Simulation summary

At the HSE06 hybrid DFT level, BaSrScNbO6 (Cm, no. 8) ((001)-plane biaxial strain: +0.5%) shows a theoretical minimum direct band gap of 4.364 eV.

At the DFT (PBEsol) level, SrMgCu2Si2 (P-3m1) (remark: without LO-TO splitting) shows a highest optical phonon frequency at Γ of 310 cm-1.

According to DFT (PBEsol), Sc2GaN3 (P-3m1, no. 164) has an atomic volume of 11 Å³ per atom.

According to N12, lutetium tantalate (I41/a, no. 88) has a direction-averaged hole mass mh (harmonic mean) of 2.085 m₀.

At the r2SCAN meta-GGA level, ordered Pd2Ge0.5Si0.5 (P4/mmm, no. 123) (remark: without LO-TO splitting) shows a highest optical phonon frequency at Γ of 358 cm-1.

According to DFT (PBEsol), CsK2Ag2H5 (C2/m) has a DOS within ~0.2 eV of EF of 0.123 states/eV per atom.

At the HSE06 hybrid DFT level, ordered Zn2Sn0.5Si0.5O4 (I-4, no. 82) shows an atomic volume of 12 Å³ per atom.

According to r2SCAN+D3(BJ), ordered Hf0.5Zr0.5S2 (P-3m1, no. 164) (2/2 superlattice) has a crystal density of 4.909 g cm⁻³, an avg. NN distance rNN of 2.548 Å, a cell length a of 3.645 Å, a unit-cell parameter c of 23.40 Å, a mean separation ⟨d⟩ between hafnium and its 6 closest neighbors of 2.540 Å and a mean separation ⟨d⟩ between zirconium and its 6 closest neighbors of 2.557 Å.